crystal; space group; functional; remark; result; lab value
OsZnSr2O6; P21/c; DFT-r2SCAN; -; total magnetic moment per atom 0.20 Bohr magnetons per atom; -
ZnLiBO3; Cc; r²SCANh; -; total (electronic + ionic) dielectric constant 8.0; -
B2 CdSc; -; DFT-r2SCAN; -; bulk modulus B 74 GPa; -
Ba3ZnTa2O9 (barium zinc tantalate); P-3m1; Boltzmann equation in r²SCAN; -; "off-diagonal share of the lattice thermal conductivity at room temperature from r2SCAN Boltzmann transport 9.93 %; lattice thermal conductivity anisotropy ratio κ_max/κ_min at room temperature (BTE, r2SCAN) 1.21; κ_lat along the lowest-conductivity axis (T = 300 K, BTE, r²SCAN) 4.17 W/(m·K); r2SCAN Boltzmann-equation mean phonon linewidth relative to frequency at room temperature 1.91 %; isotropic average of the lattice thermal conductivity at room temperature at the r2SCAN level 4.75 W/(m·K)"; thermal conductivity 3.9 W/(m K) (complex perovskite, ceramic)
In2MgSc5; P4/mmm; DFT-r2SCAN; -; "mass density 4.34 g cm⁻³; formation energy with respect to competing phases 39 meV atom⁻¹; cohesive energy (E_coh) 3.66 eV/atom; DOS at E_F 0.60 per eV per atom"; -
Bi2OS2; P4/nmm; derived from AMSET without the carriers' screening of phonons (r²SCAN's bands fitted to HSE06's, with spin-orbit coupling), and from the phonons' Boltzmann equation (r²SCAN+rVV10); -; figure of merit zT at 600 K and optimal hole doping, with κ_l scaled from its 300 K value 0.55; -
PtZr6Sb2; P-62m; DFT-PBEsol; -; electrical resistivity of a square nanowire 8 nm wide at room temperature 24.9 μΩ cm; -
SrPd3O6; Cmmm; Boltzmann equation in r²SCAN; without scattering by electrons; "lattice thermal conductivity anisotropy ratio κ_max/κ_min at room temperature (BTE, r2SCAN) 1.10; κ_lat along the lowest-conductivity axis (T = 300 K, r²SCAN) 33.5 W/(m·K); directionally averaged lattice thermal conductivity κ_L at room temperature from the r2SCAN phonon BTE 35.38 W/(m·K)"; -